r2SCAN molecular dynamics gives the recoil ejection of AlBr from the surface of surface obtained by adding 3.6 Br atoms per nm² to bare Al(111) (collective kick of the AlBr unit (shared ligands in) along the surface normal, outward, 9 Al–Al and 1 Br–Al bonds to the surface, Al at −2.66 Å relative to the highest atom, 0.83 nm² cell, 0 K, one 3.212 eV trajectory) a spin magnetic moment within the atom-centered spheres of the AlBr at 23.01 fs into the trajectory of 0.00 μB, a spin magnetic moment within the atom-centered spheres of the AlBr at 44.76 fs into the trajectory of 0.00 μB, a spin magnetic moment within the atom-centered spheres of the AlBr at 70.07 fs into the trajectory of 0.00 μB, a spin magnetic moment within the atom-centered spheres of the AlBr at 97.34 fs into the trajectory of 0.00 μB, a spin magnetic moment within the atom-centered spheres of the AlBr at 132.4 fs into the trajectory of 0.00 μB and a spin magnetic moment within the atom-centered spheres of the AlBr at 183.05 fs into the trajectory of 0.00 μB.